We ran DFT-LDA on Ga3 Mo3 Nb3 Sc1 Ti2 [Cmm2] (remark: doubtful: it includes the strain energy of another functional's geometry) and found that its energy of mixing ΔE_mix (reference states: TiNbMoGa and ScNbMoGa, both in space group P4mm) is 3.982 meV per atom.